DFT results

C10H21NO7Zn (P-1) by r2SCAN+rVV10 → per-atom electron population of the occupied N(2p) states 3.5, centre of gravity of the occupied N 2p states with respect to the top of the valence band -4.48 eV, per-atom electron population of the occupied H(1s) states 0.6, centre of gravity of the occupied H 1s states with respect to the top of the valence band -4.96 eV, per-atom electron population of the occupied Zn(3d) states 10, centre of gravity of the occupied Zn 3d states with respect to the top of the valence band -4.15 eV